Simulation summary

| Crystal | Space group | Functional | Remark | Result |
|---|---|---|---|---|
| zinc telluride ZnTe | No. 216 | r²SCAN+rVV10 | - | Zn RMS displacement per axis at 0 K 0.050 Å; Te RMS displacement per axis at 0 K 0.039 Å |
| ordered BeGeAs₀.₅P₁.₅ | No. 5 | r2SCAN | signs depend on the cell's orientation | linear electrooptic coefficient r12 (ionic term) 0.28 pm/V; linear electrooptic coefficient r61 (ionic term) 0.32 pm/V; linear electrooptic coefficient r41 (ionic term) -0.09 pm/V; linear electrooptic coefficient r43 (ionic term) -0.16 pm/V; linear electrooptic coefficient r52 (ionic term) -0.17 pm/V; linear electrooptic coefficient r32 (ionic term) -0.22 pm/V |
| MnTeSe₄ | No. 12 | r²SCAN+rVV10 | - | vibrational free energy F_vib at T = 50 K 24 meV/atom; vibrational free energy F_vib at T = 100 K 19 meV/atom; vibrational free energy F_vib at T = 200 K -5 meV/atom; vibrational free energy F_vib at T = 298 K -40 meV/atom; vibrational free energy F_vib at T = 600 K -191 meV/atom; vibrational free energy F_vib at T = 1000 K -452 meV/atom |
| palladium tin selenide PdSnSe₃ | No. 12 | r²SCAN and r²SCAN+rVV10 | - | max. polar LO freq. 261 1/cm |